Computed values

Cu3Ti4Te8 [P-3m1] was studied in DFT (r2SCAN), where its modulus of rigidity (G) equals 29 GPa and its modulus of elasticity equals 75 GPa.

Within DFT (r2SCAN), Ta3B2C2 [R-3m] is found to have a computed band-gap energy of 0.00 eV.

Within DFT (r2SCAN), Ho2Ti2O7 [Fd-3m] (remark: 4f moments left out) is found to have a magnetic moment of 0.00 μB/atom.

Within r2SCAN+rVV10, Na2ThI4Cl2 [P4_2/mnm] (face: (0 0 1)) is found to have a surface energy weighted by Wulff facet area fractions of 0.15 J m⁻², a Wulff shape flatness of 1.06, an equilibrium crystal shape (ECS) elongation of 1, a particle sphericity from the Wulff construction of 0.91, a 5 nm particle formation energy of -1.643 eV/atom and a proportion of the equilibrium crystal habit covered by {001} faces of 19 %.

Within DFT-PBEsol, Tb3BiO6 [Ia-3] is found to have a Hubbard-I promotion energy of an f electron into empty conduction states of 3.8 eV.

Within DFT (r2SCAN), Nb6O(110) surface [P4_2/mnm] is found to have a vacuum work function of 3.45 eV.

Within DFT (r2SCAN), Rb2GdScO4 [Pbcm] is found to have a K_0 of 93 GPa.

Within DFT (r2SCAN), Mn2FeB2 [P4/mbm] is found to have a ρ_calc of 6.96 g/cc, an energy relative to the most stable decomposition products of 37 meV/atom, a cohesive energy of the solid of 5.04 eV/atom and a total density of states (TDOS) at E_F of 0.52 per eV per atom.

Within DFT (r2SCAN), CaF2 [P4_2/mnm] is found to have a ρ_calc of 2.73 g/cc, an energy relative to the most stable decomposition products of 83 meV/atom and a cohesive energy of the solid of 5.44 eV/atom. Measurements on CaF2 (Fm-3m) find a cohesive energy of 370 kcal/mol, or 5.35 eV per atom (total bonding energy per mole of formula units). Measurements on CaF2 (fluorite, Fm-3m) find a density of 3.1792 g/cm³ (X-ray).

Within r2SCAN+U, B-V2O5 [C2/c] is found to have a ρ_calc of 4.23 g/cc. Measurements on V2O5 (orthorhombic, Pmmn) find a density of 3.35 g/cm³.

Within hybrid DFT (HSE06), LaAsO4 [I41/amd] is found to have a clamped-ion dielectric permittivity ε(∞) of 3.20, a frequency of the softest optical mode at the Brillouin-zone center of 100 1/cm and a maximum phonon frequency ω_max at Γ (with NAC) of 924 1/cm.

Within hybrid DFT (HSE06), layered monoclinic GeS2 is found to have a computed minimum vertical gap between the valence and conduction bands of 3.47 eV and a computed band-gap energy (incl. SOC) of 3.47 eV. When GeS2 (amorphous) is measured, the optical gap is 3.15 eV.

Sr3LuScO6 [R-3c] was studied in PBEsol, at the ground state's structure, where its estimated depth of the Ce³⁺ 5d level below the conduction band edge equals 0.88 eV.

GdAl23TiGe5O48 [P1] was studied in DFT (r2SCAN), where its E_form equals -3.01 eV/atom.

Within RPBE, Hf2Pt2In(101) surface [P4_2/mnm] is found to have an O adsorption energy (RPBE) of -1.71 eV, a CO adsorption energy (RPBE) of -1.11 eV and a RPBE ΔΔE_ads (O − CO) of -0.60 eV.

Within DFT (r2SCAN), Li4SrAl2N4 [P2_1/c] is found to have a modulus of rigidity (G) of 85 GPa and a modulus of elasticity of 201 GPa.

Sc2InO(061) surface [Cmcm] was studied in r2SCAN+rVV10, where its surface energy equals 1.41 J m⁻².

Within DFT (r2SCAN), LiHo3Se4 [I4/mmm] is found to have an E_form of -2.00 eV/atom.

Bi4InTe7 [P-3m1] was studied in r2SCAN+rVV10, where its modulus of rigidity (G) equals 16 GPa and its modulus of elasticity equals 41 GPa.

Within r2SCAN+rVV10, Rh4Zn2SnGe(113) surface [P4/mmm] is found to have a vacuum work function of 4.68 eV.

Within DFT (r2SCAN), Ca2ZnO3 [Cmc2_1] is found to have a magnetic moment of 0.00 μB/atom.

KBaPdTaO6 [F-43m] was studied in r2SCAN+rVV10, where its magnetic moment equals 0.00 μB/atom.

SrTa2N4 [Cmcm] was studied in hybrid DFT (HSE06), where its computed band-gap energy equals 1.10 eV.

Within DFT (r2SCAN), Zr2WSi2 [P4/mbm] is found to have a volume per atom of 17.0 A^3/atom.